## LaIrIn2 (space group Cmcm), (112) surface
r2SCAN results
surface energy per unit area: 0.9 J/m²

## silver zinc gallium sulfide (AgZnGaS3) (space group C222_1, #20), (310) face
r2SCAN results
surface energy per unit area: 0.5 J/m²